First-principles data

compound, space group, case, functional, change in the relaxation volume on pairing [Å³], largest displacement of a host atom [Å], Bader charge of Co [e], shortest Co-Cu distance [Å], displacement of Co off the lattice site [Å], Bader charge of Mn [e]
Cu (copper), Fm-3m, "Co_Cu–Mn_Cu defect pair, 108-site supercell, 3.57 Å apart, on lattice sites 3.57 Å apart, sharing 4 host neighbours, parallel moments", DFT (r2SCAN), -0.1, 0.03, 0.20, 2.53, 0.00, 0.72